{"formula": "Sc3PtCu2", "sg": "P-3m1", "xc": "DFT (r2SCAN)", "net moment [μB per atom]": 0.00}
{"formula": "Pt11GaGe24", "sg": "P2/m", "xc": "DFT (r2SCAN)", "energy of formation [eV per atom]": -0.28}